{"compound": "tetragonal RaSrTi₂O₆", "space_group": "P4/mmm, tetragonal", "method": "r2SCANh", "E_f [eV per atom]": -3.38}
{"compound": "LuMoO4", "space_group": "C2/c", "method": "r2SCAN0", "E_f [eV per atom]": -2.92}
{"compound": "tetragonal lithium borocarbide", "space_group": "I4/mcm, tetragonal", "method": "HSE06", "E_f [eV per atom]": -0.09}
{"compound": "monoclinic BaRh₂Si₉", "space_group": "C2/c, monoclinic", "method": "HSEsol", "E_f [eV per atom]": -0.50}
{"compound": "monoclinic Sc₅HfN₅", "space_group": "C2/m, monoclinic", "method": "r2SCAN", "E_f [eV per atom]": -1.97}
{"compound": "tetragonal cadmium(II) fluoride", "space_group": "P4₂/mnm, tetragonal", "method": "r2SCAN0", "E_f [eV per atom]": -2.53, "measured": "CdF2 (Fm-3m): formation enthalpy -2.42 eV/atom (298 K, fluorine bomb calorimetry)"}
{"compound": "monoclinic KAu₃In₄", "space_group": "C2/m, monoclinic", "method": "r2SCAN", "E_f [eV per atom]": -0.33}
{"compound": "Cu2TiSe3", "space_group": "C2/m", "method": "r2SCAN+rVV10", "E_f [eV per atom]": -0.76}
{"compound": "tetragonal ordered Mg₀.₂₅Cd₀.₅Zn₀.₂₅Te", "space_group": "I4̄, tetragonal", "method": "r2SCAN+rVV10", "E_f [eV per atom]": -0.64}
{"compound": "orthorhombic La₂In₃Ge₃", "space_group": "Pmmm, orthorhombic", "method": "r2SCAN", "E_f [eV per atom]": -0.51}
{"compound": "Rb2Te3", "space_group": "Pnma", "method": "HSEsol", "E_f [eV per atom]": -0.81}
{"compound": "trigonal tungsten sulfide selenide", "space_group": "P3̄m1, trigonal", "method": "r2SCAN+rVV10", "E_f [eV per atom]": -0.75}